crystal; space group; case; method; remark; result
rhombohedral Li4In7AlGe4Sb4; R3m; gap: HSE06, wavelength: 365, period: 100, width: 30, height: 200; Meep, on r2SCAN+rVV10 with the gap of HSE06; -; transmittance of the wire-grid polariser at a wavelength of 365 nm 49 %
tetragonal MoGeSi; P4/nmm; gap: HSE06, wavelength: 365, period: 100, width: 30, height: 150; an index that was given by hand; with an index that was given by hand; "transmittance of the wire-grid polariser at a wavelength of 365 nm 58 %; film RI at 365 nm 4.02; thin-film extinction coefficient (k) at λ = 365 nm 2.49"
W12Si23Bi4As; P4/nmm; gap: HSE06, wavelength: 365, period: 100, width: 30, height: 200; Meep, on r2SCAN; -; transmittance of the wire-grid polariser at a wavelength of 365 nm 50 %
cubic ZrRuRhAl; F-43m; -; Meep, on r2SCAN; -; transmittance of the wire-grid polariser at a wavelength of 365 nm 58 %
rhombohedral Bi3Ir8Sb5Se6S2; R3; -; Meep, on r2SCAN with the gap of HSE06; -; transmittance of the wire-grid polariser at a wavelength of 365 nm 58 %